Simulation summary

rev-vdW-DF2 predicts that Sn substituting for one Mo atom at a depth of 0.6 Å in Si-terminated Mo3Si(110) has a height of Sn above the clean surface's top atoms of 0.02 Å, a displacement of Sn from the lattice site of 0.61 Å, a distance from Sn to the nearest Si of 2.68 Å, a distance from Sn to the nearest Mo of 2.99 Å, a Bader charge of Sn of 0.27 e and a largest displacement of a host atom of 0.18 Å.

rev-vdW-DF2 predicts that Sn_Ru in Ru(10-10) (site depth 4.6 Å) has a height of Sn above the clean surface's top atoms of -4.57 Å, a displacement of Sn from the lattice site of 0.02 Å, a distance from Sn to the nearest Ru of 2.72 Å, a Bader charge of Sn of 0.59 e and a largest displacement of a host atom of 0.10 Å.